First-principles data

compound & space group & method & remark & result \\
\hline
Ti2Cr2C3 & C2/m & DFT (r2SCAN) & - & mean Bader effective charge Q_B of Ti 1.65 e; mean Bader effective charge Q_B of Cr 0.98 e; mean Bader effective charge Q_B of C -1.75 e \\
BaAg₆As₂ & P4/mmm, no. 123 & DFT (r2SCAN) & metallic, and in good metals electrons carry most of the heat & B/G ratio 2.99; longitudinal wave speed c_L 3.30 km s⁻¹; shear-wave speed c_s 1.59 km s⁻¹; average speed of sound 1.78 km s⁻¹; Debye temperature θ_D 192 K; κ_L,min 0.47 W/mK \\
Ca₂Ag₂Sn & C2/c, no. 15 & DFT (r2SCAN) & - & bulk elastic modulus 51 GPa \\
Zr2CuC & Cmcm & DFT (r2SCAN) & - & closest Zr–C contact distance 2.30 Å; nearest-neighbour Cu–Cu distance 2.65 Å \\
CaYCu2Si4 & Amm2 & DFT (r2SCAN) & - & ρ 4.47 g/cm3 \\
YPd₂Ga₂ & P4/nmm, no. 129 & DFT (r2SCAN) & - & V/N 18.3 Å3/atom \\
Zr₂Rh₂Cu₂InAl & P-4m2, no. 115 & DFT (r2SCAN) & - & abs(C_Q) for Al 0.593 MHz; highest NQR transition frequency for Al 0.178 MHz \\
RbGeP & Cm, no. 8 & r²SCAN+rVV10 & - & conduction-band effective mass 0.53 m₀ \\
CaMgRh & Imma, no. 74 & DFT (r2SCAN) & - & mean Bader effective charge Q_B of Ca 1.24 e; mean Bader effective charge Q_B of Mg 1.28 e; mean Bader effective charge Q_B of Rh -2.52 e \\
C₈H₆O₄S₂W & P-1, no. 2 & r²SCAN+rVV10 shifted to the HSE06 gap & - & computed onset energy in excess of the band gap E_g 0.00 eV; direct absorption onset at α = 10 μm⁻¹ 2.66 eV; optical absorption coefficient for vertical transitions at a wavelength of 589 nm 0.00 per μm; ideal PCE at 0.5 μm absorber thickness (direct transitions only) 11.9 % \\
Cu2PdTe4 & Imma & DFT (r2SCAN) & - & Cu-3d N(E_F) per eV per Cu atom 0.29; Pd-4d N(E_F) per eV per Pd atom 0.31; Te-5s N(E_F) per eV per Te atom 0.023; Te-5p N(E_F) per eV per Te atom 0.73 \\
CaCoRhAs₂ & I-4m2, no. 119 & DFT (r2SCAN) & - & net spin moment 0.00 μB per atom \\
Ag₆InGa₈ & R-3, no. 148 & DFT (r2SCAN) & - & elastic tensor component C15 2.2 GPa \\
NbRuRhIr & Pmmm & DFT (r2SCAN) & - & ε″ (interband, 3 eV) 34; ε″ (interband, 5 eV) 11 \\
C₁₀H₂₂O₂ & P2₁/c, no. 14 & r²SCAN+rVV10 & - & V_zz at the O nucleus -16.7 ×10²¹ V/m²; EFG asymmetry parameter η at the O site 0.84; abs(C_Q) for O 10.3 MHz; highest NQR transition frequency for O 2.81 MHz \\
CaLa5N6 & C2/m & DFT (r2SCAN) & - & computed band gap 0.00 eV \\